DFT results

Rb<sub>2</sub>AuNbS<sub>4</sub> (Fddd)
functional: r²SCAN+rVV10
calculated lowest direct bandgap including spin-orbit interaction: 1.96 eV

LiAgCaI4 (Imma)
functional: r²SCAN+rVV10
calculated lowest direct bandgap including spin-orbit interaction: 2.78 eV

Li<sub>2</sub>TlAsBr<sub>6</sub> (R-3)
functional: r²SCAN+rVV10
calculated lowest direct bandgap including spin-orbit interaction: 2.30 eV

TeSe<sub>2</sub> (P1)
functional: r²SCAN+rVV10
calculated lowest direct bandgap including spin-orbit interaction: 1.19 eV

NaYMgWO<sub>6</sub> (P2<sub>1</sub>)
functional: r2SCAN
calculated lowest direct bandgap including spin-orbit interaction: 3.96 eV

CsRb2TlCl4 (P2/m)
functional: r²SCAN+rVV10
calculated lowest direct bandgap including spin-orbit interaction: 4.25 eV

Rb<sub>2</sub>TlSbCl<sub>6</sub> (P2<sub>1</sub>/c)
functional: r²SCAN+rVV10
calculated lowest direct bandgap including spin-orbit interaction: 2.00 eV

KAc<sub>2</sub>TaO<sub>6</sub> (C2/m)
functional: r2SCAN
calculated lowest direct bandgap including spin-orbit interaction: 4.22 eV

Bi<sub>6</sub>Ti<sub>3</sub>WO<sub>18</sub> (P1)
functional: r2SCAN
calculated lowest direct bandgap including spin-orbit interaction: 2.75 eV

YBiWO<sub>6</sub> (P-31c)
functional: r2SCAN
calculated lowest direct bandgap including spin-orbit interaction: 2.16 eV

ScPoBr (Pmmn)
functional: r²SCAN+rVV10
calculated lowest direct bandgap including spin-orbit interaction: 0.23 eV

KCuTeS<sub>3</sub> (Cmcm)
functional: r2SCAN
calculated lowest direct bandgap including spin-orbit interaction: 0.09 eV